## Mg3WO6 (space group Pa-3)
r2SCAN with spin–orbit coupling results
valence spin splitting: 0.00 meV
valence spin splitting coefficient α: 0.00 eV Å
conduction spin splitting: 0.00 meV
conduction spin splitting coefficient α: 0.00 eV Å

## thallium hexachlorohafnate (Tl2HfCl6) (space group Fm-3m)
r2SCAN with spin–orbit coupling results
valence spin splitting: 0.00 meV
valence spin splitting coefficient α: 0.00 eV Å
conduction split off energy: 0.16 eV
conduction spin splitting: 0.00 meV
conduction spin splitting coefficient α: 0.00 eV Å

## CuPt2S4 (space group P2/m)
r2SCAN with spin–orbit coupling results
valence spin splitting: 0.00 meV
valence spin splitting coefficient α: 0.00 eV Å
conduction spin splitting: 0.00 meV
conduction spin splitting coefficient α: 0.00 eV Å

## AgBiSBr2 (space group Cmcm)
r2SCAN with spin–orbit coupling results
valence spin splitting: 0.00 meV
valence spin splitting coefficient α: 0.00 eV Å
conduction spin splitting: 0.00 meV
conduction spin splitting coefficient α: 0.00 eV Å

## C6H14N8O2 (space group C2/c)
r2SCAN with spin–orbit coupling results
valence spin splitting: 0.00 meV
valence spin splitting coefficient α: 0.00 eV Å
conduction spin splitting: 0.00 meV
conduction spin splitting coefficient α: 0.00 eV Å

## C18H46Cl2N2O2Si2 (space group P-1)
r2SCAN with spin–orbit coupling results
valence spin splitting: 0.00 meV
valence spin splitting coefficient α: 0.00 eV Å
conduction spin splitting: 0.00 meV
conduction spin splitting coefficient α: 0.00 eV Å

## PbMgCr2O8 (space group P-3m1)
r2SCAN with spin–orbit coupling results
valence spin splitting: 0.00 meV
valence spin splitting coefficient α: 0.00 eV Å
conduction spin splitting: 0.00 meV
conduction spin splitting coefficient α: 0.00 eV Å

## Na2UZrN4 (space group P2/m)
r2SCAN with spin–orbit coupling results
valence spin splitting: 0.00 meV
valence spin splitting coefficient α: 0.00 eV Å
conduction spin splitting: 0.00 meV
conduction spin splitting coefficient α: 0.00 eV Å

## GeSb4S7 (space group P21/m)
r2SCAN with spin–orbit coupling results
valence spin splitting: 0.00 meV
valence spin splitting coefficient α: 0.00 eV Å
conduction spin splitting: 0.00 meV
conduction spin splitting coefficient α: 0.00 eV Å

## PdP2S6 (space group C2)
r2SCAN with spin–orbit coupling results
valence spin splitting: 10 meV
conduction spin splitting: 18 meV

## Na3In3TeS8 (space group R-3m)
r2SCAN with spin–orbit coupling results
valence spin splitting: 0.00 meV
valence spin splitting coefficient α: 0.00 eV Å
conduction spin splitting: 0.00 meV
conduction spin splitting coefficient α: 0.00 eV Å

## Ag2SiSe3 (space group P21/c)
r2SCAN with spin–orbit coupling results
valence spin splitting: 0.00 meV
valence spin splitting coefficient α: 0.00 eV Å
conduction spin splitting: 0.00 meV
conduction spin splitting coefficient α: 0.00 eV Å

## CsAgLaCl5 (space group C2/c)
r2SCAN with spin–orbit coupling results
valence spin splitting: 0.00 meV
valence spin splitting coefficient α: 0.00 eV Å
conduction spin splitting: 0.00 meV
conduction spin splitting coefficient α: 0.00 eV Å

## RbNaAgAs (space group P21/m)
r2SCAN with spin–orbit coupling results
valence spin splitting: 0.00 meV
valence spin splitting coefficient α: 0.00 eV Å
conduction spin splitting: 0.00 meV
conduction spin splitting coefficient α: 0.00 eV Å

## Ti2CoRhBi2 (space group Pm)
r2SCAN with spin–orbit coupling results
valence spin splitting: 0.00 meV
valence spin splitting coefficient α: 0.09 eV Å
conduction spin splitting: 15 meV
conduction spin splitting coefficient α: 0.13 eV Å

## AcI2Br (space group Cmcm)
r2SCAN with spin–orbit coupling results
valence spin splitting: 0.00 meV
valence spin splitting coefficient α: 0.00 eV Å
conduction spin splitting: 0.00 meV
conduction spin splitting coefficient α: 0.00 eV Å